Computed values

r²SCAN gives HfNb<sub>2</sub>Si<sub>2</sub>C<sub>5</sub> in R3m (-3% (0001) biaxial strain) an average volume per atom of 12.5 Å3/atom.

GW (G0W0@r²SCAN) gives PbSnCd<sub>2</sub>Se<sub>4</sub> in R3m a calculated smallest valence-to-conduction band gap at the same k-point of 0.802 eV.

HSE gives SrPtBr<sub>6</sub> in R-3 a calculated energy gap of 2.52 eV.

r²SCAN predicts that Rb<sub>2</sub>PbF<sub>2</sub>I<sub>4</sub> in I4/mmm has a calculated smallest valence-to-conduction band gap at the same k-point of 0.552 eV.

PET-OMat-S (machine-learned potential) predicts that B<sub>3</sub>AlSb<sub>3</sub>As in Pmm2 has a B<sub>0</sub> of 84 GPa.

PET-MAD-S 1.6 (machine-learned potential) predicts that Ca<sub>2</sub>NiPdO<sub>6</sub> in R-3 (R-3 ordered phase, 100% dissimilar pairs) has a Voigt–Reuss–Hill shear modulus of 52.01 GPa, a Hill-averaged Young's modulus of 139.4 GPa, a max. Γ phonon freq. (computed cell) of 663.1 cm-1, an energy relative to the R3 ordering of 1.992 meV/atom, a VRH Poisson's ratio of 0.340 and an aggregate compressional wave velocity V<sub>P</sub> of 6.723 km/s.

GGA-PBEsol predicts that MgLi2GeS4 in I-42m has a ΔE<sub>f</sub> of -1.04 eV per atom.

GGA-PBEsol gives La<sub>5</sub>ScSb<sub>6</sub> in C2/m a ΔE<sub>f</sub> of -1.17 eV per atom.

HSE12s predicts that BaMgAg<sub>2</sub>Au<sub>3</sub> in C2 has a D(E) averaged from about 0.2 eV below to about 0.2 eV above E<sub>F</sub> of 0.314 states/eV per atom.

r²SCAN gives CrMn<sub>2</sub>Pd in Fm-3m (remark: doubtful) a ΔE<sub>f</sub> of 0.07 eV per atom.

GGA-PBEsol predicts that Zn3SeTe2 in C2/c has a ΔE<sub>f</sub> of -0.23 eV per atom.

r²SCAN+rVV10 predicts that Ge<sub>3</sub>Cl<sub>2</sub>Br<sub>4</sub> in P-3m1 (+2.4% (0001) biaxial strain) has a CBM effective mass of 0.47 m_e.

GGA-PBEsol gives V4Nb3 in R-3m an average volume per atom of 14.9 Å3/atom.

When unstrained KTa0.5Nb0.5O3 (alloy) is measured, the band gap is 3.6 eV. WC gives K2TaNbO6 in Cm (+2% uniaxial strain along [001]) a calculated energy gap of 1.96 eV.

r²SCAN gives CdGa<sub>2</sub>O<sub>4</sub> spinel (P = 4 GPa) an average volume per atom of 11.3 Å3/atom.

GGA-PBEsol gives ScAgSe<sub>2</sub> in P3m1 a B<sub>0</sub> of 68 GPa.

LDA predicts that Ti2TaCo in Ama2 (on the lattice of Ti2TaIr) has a D(E) averaged from about 0.2 eV below to about 0.2 eV above E<sub>F</sub> of 1.275 states/eV per atom.

GGA-PBEsol gives Ta<sub>3</sub>Ru in P4/mmm (-1.5% (001) biaxial strain) a calculated energy gap of 0.00 eV.

r²SCAN predicts that TlRbLi<sub>2</sub>TeSe in Pm (+1.5% (001) biaxial strain) (remark: doubtful) has a m<sub>h</sub>* (harmonic average over directions) of 0.524 m_e.

r²SCAN predicts that BeZn2Se2Te in P3m1 has a CBM effective mass of 0.16 m_e.

GGA-PBEsol gives Sr4Ni3PdIn4 in Pm (-2% biaxial strain in the (010) plane) an average volume per atom of 22.5 Å3/atom.

GGA-PBEsol predicts that Lu2VNiO6 in R-3 (remark: doubtful) has a ΔE<sub>f</sub> of -2.63 eV per atom.

PET-OMAD-S (machine-learned potential) gives BaAg<sub>2</sub>InSe<sub>4</sub> in I-42m (remark: without LO-TO splitting) a highest phonon wavenumber at q = 0 (without LO–TO splitting) of 204 cm-1.

HSE gives GaAl<sub>3</sub>BN<sub>5</sub> in R3m a calculated energy gap of 3.77 eV.

GGA-PBEsol predicts that CuAg3V4O12 in Immm (-1.5% biaxial strain in the (001) plane) has a longest Cu–X distance (X = first-shell neighbor) of 1.975 Å and a lattice strain Δd/d<sub>0</sub> of the (001) planes of 1.490 %.

HSE06+D3 gives C5FeO5 in C2/c (at 6 GPa) a longest Fe–X distance (X = first-shell neighbor) of 1.779 Å and a ΔV/V of -23.10 %.

HSE06+BSE predicts that CSe<sub>2</sub> in P4<sub>2</sub>/mnm has an E<sub>b</sub> (lowest direct exciton) of 2.227 eV and a lowest dipole-allowed exciton energy of 2.618 eV.

SevenNet-0+D3(BJ) (machine-learned potential) gives C<sub>4</sub>H<sub>11</sub>NO<sub>2</sub>Se in Pmn2<sub>1</sub> a ΔE<sub>f</sub> of -0.30 eV per atom.

HISS predicts that Ba<sub>2</sub>MnP<sub>2</sub>O<sub>8</sub> in C2/m (+0.8% (001) biaxial strain) has a calculated energy gap of 4.56 eV.

HSE gives TlInAl2Po4 in P4/nbm a ρ of 7.535 g/cm^3, a mean NN distance of 2.922 Å, a cell parameter a of 8.758 Å and a cell parameter along the c axis of 6.948 Å.

HSE gives Li<sub>2</sub>SnF<sub>6</sub> in P312 a calculated smallest valence-to-conduction band gap at the same k-point of 7.622 eV.

r²SCAN-L predicts that Sc<sub>2</sub>TeN in P4/mmm has an average volume per atom of 19.0 Å3/atom.